Computed values

[r2SCAN+rVV10 on rescaled r2SCAN geometries] cubic copper in Fm3̄m, Cl at a vacancy trap site, chlorine uptake from HCl with H₂ evolution, at a site bordered by 12 Cu, counting the cost of creating the vacancy (remark: not checked against measurements): solution energy E_sol excluding zero-point energy = 2.55 eV, solution energy including r2SCAN zero-point energy = 2.52 eV
[r2SCAN] OsAl in Pm-3m, interstitial C, most stable site, C next to 2 Al and 4 Os, C taken from CH4 with release of H2 (remark: not checked against measurements): solution energy E_sol excluding zero-point energy = 2.91 eV, ZPE-corrected solution energy = 2.37 eV
[r2SCAN+rVV10 on rescaled r2SCAN geometries] cubic cobalt aluminide in Pm3̄m, O at an interstitial site, ground-state configuration, O adjacent to 2 Co and 4 Al, for H₂O reacting to give dissolved O and free H₂ (remark: not checked against measurements; run without spin, though r2SCAN would give the crystal moments): solution energy E_sol excluding zero-point energy = 2.54 eV, solution energy including r2SCAN zero-point energy = 2.31 eV
[r2SCAN+rVV10 on r2SCAN geometries] zinc interstitial in amorphous CaMgSi₂O₆, +1 charge state, Fermi level at the middle of the gap, averaged over supercells using the most stable site in each (remark: not checked against measurements; a learned potential made the glass): formation energy in the Zn-rich limit (bulk Zn reference) = 1.37 eV, dissolution energy with respect to a free Zn atom = -0.32 eV